First-principles data

According to HSE, F on O's site next to a vacancy of O in monoclinic HfO2 in P21/c (charge 0, spin 1/2, on the O site with 4 Hf at a mean 2.20 Å and the O site with 3 Hf at a mean 2.08 Å, about C1 symmetry, nucleus: Hf with 7 O at 2.04 to 2.26 Å, 5.75 Å from the atom with the most spin) has an atomic spin population (Voronoi partitioning) of 0.008 electrons, a l = 0 projected spin population in the atom's PAW sphere of 0.001 electrons and a d-orbital spin population in the atom's PAW sphere of 0.007 electrons.
According to r²SCAN, a free-standing 1.35 nm thick (110) film of W in Im-3m, #229 (6 ML, T = 300 K, I ∥ [1-1-1]) (remark: not checked against measurements) has a Sharvin conductance per unit width of 18.2 G₀/nm, a ballistic conductance per unit cross-sectional area of 1.05 ×10¹⁵ S/m², a ballistic G/A as a fraction of the bulk value of 1.26 and a ratio of electrical conductivity to that of the bulk for a common constant relaxation time of 1.04.
At the r2SCAN+rVV10 level, wurtzite AlN containing 27.1 at.% scandium relative to total cations ((0001) film with ε<sub>xx</sub> = ε<sub>yy</sub> = -1% in the film plane, one Al<sub>35</sub>Sc<sub>13</sub>N<sub>48</sub> SQS supercell, all dipoles reversed together via the layered hexagonal structure) shows a c-axis spontaneous polarization, half the polarization change on switching of 122.2 μC/cm², a mean distance moved by the anions relative to the cations of 1.150 Å and a mean effective charge of an anion over its switching displacement of -2.97 e.
At the optB86b-vdW on r2SCAN geometries level, Ge on Si's site in TiSi2 in Fddd (rich limits set by the pure elements or spontaneous vacancies, ignoring other compounds) (remark: not checked against measurements) shows an E<sub>sol</sub>(Ge), Ti-rich, μ_Ge = E<sub>bulk</sub>(Ge) of -0.57 eV and an E<sub>sol</sub>(Ge), Si-rich, μ_Ge = E<sub>bulk</sub>(Ge) of 0.25 eV.
According to r2SCAN+rVV10, wurtzite AlN with Mg on 16.7% of the cation sites and Ti on 16.7% of the cation sites ((0001) film at +2% biaxial strain, one quasi-random Al32Mg8Ti8N48 cell) has a mean BEC of N perpendicular to c of -2.65 e and an average Born effective charge of N along the c axis of -2.87 e.
According to PBE0-D3(BJ)//ωB97X-D3(BJ), the gas-phase dissociative ionization e⁻ + Mo(O)Et → MoEt + O⁺ + 2 e⁻ (remark: not checked against measurements) has a minimum energy thermochemically required for the reaction at 0 K of 19.69 eV.
According to ωB97M-V/C-PCM//B3LYP-D4, HF<sub>2</sub>⁻ attack on cluster-modeled low-k organosilicate (Si(OSiH<sub>3</sub>)<sub>2</sub>(OH)-CH<sub>3</sub>) in water with Si-C bond rupture (extra explicit waters: 3, etchant: 1 M, mechanism: associative) (remark: this method missed its lab check) has a ΔG of the reactant complex vs. separated reactants (25 °C) of 30.3 kJ mol⁻¹, a ΔG<sub>TS1</sub> referenced to the separate reactants (Si–F bond making and H transfer, T = 25 °C) of 88.9 kJ mol⁻¹, a Gibbs free energy of the intermediate (adduct) relative to the separated reactants at 25 °C of 57.0 kJ mol⁻¹, a Gibbs free energy of TS2 (Si–C bond cleavage with H transfer) relative to the separated reactants at 25 °C of 167.8 kJ mol⁻¹ and a G(product complex) − G(separated reactants) at 25 °C of -73.8 kJ mol⁻¹.
At the r²SCAN level, a substitutional fluorine impurity (F_O) in amorphous InGaZnO<sub>4</sub> prepared by melt quenching at 270 K/ps (charge +1, as a fluoride ion, with F bonded to Ga at 1.91 Å, In at 2.24 Å, Zn at 2.34 Å) (remark: a learned potential made the glass) shows a highest harmonic wavenumber of the defect with the host atoms frozen of 442 cm^-1 and a net Bader charge of that fluorine atom of -0.80 e.
According to r²SCAN, Si<sub>3</sub>Ge (space group P-4m2) in which Te replaces 2.08% of the Si atoms (7.5×10²⁰ cm⁻³) (ordered alloy, periodic array of neutral dopants, site beside 2 Si and 2 Ge, at the undoped r2SCAN lattice, site symmetry mm2, no spin-orbit coupling) (remark: the same calculation in HSE06 missed its lab check; another form is close in energy, and other methods may prefer it) has a rigid-band conductivity effective mass of the pure host at the same free-electron density of 0.461 m_e and a rigid-band unscreened plasma energy of the pristine host at equal electron density of 2.12 eV.
According to HSE, the point defect Ce<sub>Si</sub> in β-Si<sub>3</sub>N<sub>4</sub> (Δμ<sub>i</sub> = 0 for all elements, relative to the elemental phases) (remark: a hybrid suits this metal reservoir poorly; not checked against measurements) has a formation energy (E<sub>F</sub> = E<sub>g</sub>/2) of 2.36 eV, a most stable charge state with the Fermi level at midgap of 0.00 e, a defect formation energy at the valence band maximum (q = +1) of 2.23 eV, a defect formation energy at the valence band maximum (q = 0) of 2.36 eV, a defect formation energy at the valence band maximum (q = -1) of 5.41 eV and a defect formation energy at the valence band maximum (q = -3) of 16.79 eV.
According to B2GP-PLYP-D3(BJ)//ωB97X-D3(BJ), the gas-phase dissociative ionization e⁻ + c-C4H6F2 → C4H6F⁺ (SMILES F[C]1CCC1) + F + 2 e⁻ (parent molecule: 1,1-difluorocyclobutane) (remark: this method's mean absolute error is over its lab check's limit) has a minimum energy thermochemically required for the reaction at 0 K of 12.19 eV.
At the r²SCAN level, an O atom (bonded to 1 In, 1 Ga and 1 Zn; to 1 In, 1 Ga and 2 Zn without the defect; 3.90 Å from the defect) at interstitial H (charge +1; as a hydroxyl; nearest metals Ga at 2.5 Å, Zn at 2.5 Å, In at 3.0 Å, Ga at 3.4 Å and In at 3.4 Å) in amorphous In-Ga-Zn-O (In:Ga:Zn = 1:4:1) (remark: not checked against measurements; a learned potential made the glass; without the cell's charged background, about 0.2 eV higher per unit of positive charge; with the core hole its sign may differ) shows an O 1s binding energy shift without final-state effects, relative to the O average in the defect-free film of -0.26 eV and an initial-state ΔBE(O 1s) vs. the same atom without the defect of -0.12 eV.